Computed values

compound, system, theory, As–O distance (5th to 6th nearest O atoms) [Å], radial spring constant between arsenic and the 5th to 6th closest oxygen atoms [eV/Å²]
β-Ga2O3, "As(Ga) defect, Ga_oct site, defect charge +2", r2SCAN meta-GGA, 1.91, 3.2